| compound | space group | system | theory | energy of substitution [eV] |
|---|---|---|---|---|
| yttrium iron arsenide (YFe4As2) | P42/mnm | Ge at the As position, 1 in 8 | r2SCAN+rVV10 | 0.6 |
| sodium cadmium tin chloride (Na2CdSnCl6) | R3 | Se at the Cl position (site 1 of 2), 1 in 24 | PBEsol | 2.4 |